[DFT (PBEsol)] Y8InSe4 in I4/m, (101) face, 3.8 Å slab: electron work function = 3.15 eV
[HSE06 hybrid DFT] CaPtGe in P-62m, (10-10) surface, 12.1 Å film: electron work function = 2.77 eV
[mBEEF] CaMgLaAg in P4mm, (110) face, 5.3 Å slab: electron work function = 3.04 eV
[AM05] Pt2SnBi in P-6m2, (11-20) surface, 10.6 Å film: electron work function = 4.21 eV
[r2SCAN+SOC] CaTaN2 in R-3m, (10-10) face, 4.5 Å slab: electron work function = 3.00 eV
[HSE06 hybrid DFT] Hf2Zr2C3 in P-1, (001) face, 11.2 Å slab: electron work function = 3.17 eV
[SCAN+rVV10] In3Se4, sheet (remark: doubtful): electron work function = 5.17 eV
[r2SCAN meta-GGA] Ta5Pt in Cmmm, (010) surface, 13.5 Å film: electron work function = 4.64 eV
[HSE06 hybrid DFT] ScPd2In7 in I4/mmm, (100) face, 9.0 Å slab: electron work function = 4.33 eV
[DFT (PBEsol)] LaAu2In2 in I4/mmm, (100) surface, 8.7 Å film: electron work function = 4.09 eV
[rev-vdW-DF2] Zr2AsN in P4/mmm, (110) face, 10.1 Å slab: electron work function = 4.00 eV
[r2SCAN meta-GGA] HfPtSi in P21/m, (010) face, 3.9 Å slab: electron work function = 4.49 eV